DFT results

KMoO3 in Pm-3m, wavelength: 1064, diameter: 100, height: 30; FDTD; absorption cross section normalized to the geometric cross section at 1064 nm 4.59; λ_res (disc) 1096 nm; disk Q_abs(λ_res) 5.25